Calculated properties

Within SevenNet-l3i5 (machine-learned potential), a neutral Zr vacancy (site 2 of 2) in HfZr3O8 (Amm2) (24-atom cell, from the pure elements) is found to have a formation energy of 15.59 eV.
Within GGA-PBE, the W<sub>2</sub>MoCrN<sub>4</sub> (010) surface (Cm) (4.2 Å slab) is found to have a density of states within about 0.2 eV of the Fermi level of 0.616 states/eV per atom, a spin polarisation near the Fermi level of 24.78 % and a largest spin moment on one atom of 1.101 μB.
Within GGA-PBEsol, Ge2Sb2Te5 (Cm) is found to have a volume of 29.8 Å³ per atom.
Within PET-OMat-S+D3(BJ) (machine-learned potential), Ga<sub>7</sub>Al<sub>7</sub>Sb<sub>2</sub>As<sub>12</sub> (R3) (far configuration) is found to have an interaction energy of the pair (negative for attraction) of 0.077 eV.
Within GGA-PBE, the (11-20) surface of Zn5SSe4 (R3m) (4.0 Å film) is found to have a mean distance to the nearest neighbour of 2.362 Å, a distance between the film's outermost nuclei of 2.457 Å and a shortest distance between two atoms of 2.268 Å.
Within PET-OMAD-S (machine-learned potential), the monoclinic Ga<sub>2</sub>S<sub>3</sub> (010) surface (Cc) (6.6 Å slab) is found to have a surface energy of 0.41 J/m².
the Hf<sub>2</sub>WTiC<sub>4</sub> (010) surface (C2/m) (7.9 Å slab) was studied in r²SCAN (remark: doubtful: it includes the strain energy of another functional's geometry), where its surface energy equals 3.33 J/m².
A molybdenum atom occupying a niobium lattice site in HfNbW₂C₃ (R3m) (1/4 substitution) was studied in r²SCAN, where its density of states within about 0.4 eV of the Fermi level equals 0.306 states/eV per atom.
Within GGA-PBEsol, the In<sub>2</sub>AlNAs<sub>2</sub> (100) surface (Imm2) (3.8 Å slab) (remark: doubtful: it includes the strain energy of another functional's geometry) is found to have a surface energy of 0.53 J/m².
Nb8CN5 (C222) was studied in GGA-PBEsol (remark: doubtful: it includes the strain energy of another functional's geometry), where its energy of mixing from Nb4N3 and Nb4C3 in the I4/mmm structure equals 1.976 meV/atom.
Ni<sub>6</sub>Ge<sub>2</sub>P (P-62m) was studied in GGA-PBEsol, where its density of states within about 0.2 eV of the Fermi level equals 0.225 states/eV per atom.
As substituting for Ge in Si7Ge (P-43m) (1 in 4) was studied in GGA-PBE, where its substitution energy equals 0.40 eV.
A sheet of 2H-WTe<sub>2</sub> (P6<sub>3</sub>/mmc) (3-layer slab) was studied in rVV10 (remark: doubtful), where its electron effective mass equals 0.32 electron masses.
Within r²SCAN, the CaAlAs (11-20) surface (P3m1) (5.9 Å slab) is found to have an electron affinity of 3.57 eV.
Within HSEsol, the Mg<sub>3</sub>Zn<sub>2</sub>CdO<sub>6</sub> (10-10) surface (P31m) (14.9 Å slab) is found to have an ionization energy of 6.86 eV.
the PbCl2-type BaBr<sub>2</sub> (001) surface (19.7 Å slab) was studied in GGA-PBEsol, where its theoretical band gap equals 4.24 eV.